Simulation summary

According to r2SCAN, Zr_Cr in cubic Laves phase Cr2Nb (sublattice concentration 1/16) has a lattice constant a of 6.987 Å, an average distance from the dopant site to its 6 nearest neighbors of 2.605 Å and an atomic volume change ΔΩ/Ω_0 of 3.210 %.

At the DD-PBE0 level, AsLi2NaO4 (Pmn21, #31) shows a calculated width of the largest electronic gap close to E_F of 8.383 eV and a calculated gap between the highest occupied and lowest unoccupied levels of 8.383 eV.

At the HSE06 level, GaHf2Zn2 (Cmmm, #65) (remark: doubtful: it includes the strain energy of another functional's geometry) shows a ΔH_f of -0.30 eV/atom.

According to HSEsol, a (0 0 1) slab of Ge2Pt4Sr3 (C2/m, #12) (t_film = 8.5 Å) has a calculated E_gap of 0.00 eV.

At the optPBE-vdW level, neutral v_Cu (site 5 of 5) in Cu10InLa (Pmmm, #47) (24-atom supercell) shows a density of states within about 0.4 eV of the Fermi energy of 0.418 states/eV per atom.

At the optB88-vdW level, a nanosheet of HfSe8Ta2Zr (C2/m, #12) (1-layer) shows a density of states within about 0.2 eV of the Fermi energy of 0.383 states/eV per atom.

According to PET-OMAD-S (machine-learned potential), SnPbGe10S2Se10 (Cm) has a ΔH_f of -0.28 eV/atom.

At the HISS level, neutral v_Au (next to 4 Au, 3 Cu and 5 Pd) in Au4CuPd3 (C2/m, #12) (32-atom supercell) (remark: doubtful: the average over energy may be far from the value at the Fermi level itself, and can even change the other way) shows a density of states within about 0.4 eV of the Fermi energy of 0.231 states/eV per atom.

At the PBEsol level, Au_Si in β1-Ni3Si (11.1% Au doping) shows a density of states within about 0.4 eV of the Fermi energy of 0.896 states/eV per atom.

At the HSE06 level, Mg4Zn3 (P63/m, #176) (remark: doubtful: it includes the strain energy of another functional's geometry) shows a ΔH_f of -0.03 eV/atom.

According to HSE06, Ti_Cd in wurtzite CdS (12.5% Ti doping) has a calculated width of the largest electronic gap close to E_F of 1.654 eV, a calculated gap between the highest occupied and lowest unoccupied levels of 0.297 eV, a M_tot per cell of 2 Bohr magnetons and a largest single-site spin moment (m_max) of 1.459 Bohr magnetons. In the lab, undoped CdS (P63mc) shows a band gap of 2.4 eV (bulk).

According to HSEsol, a (1 1 0) slab of BiClO2Pb (Cmcm, #63) (t_film = 5.1 Å) has a conduction band minimum below the vacuum level of 2.20 eV.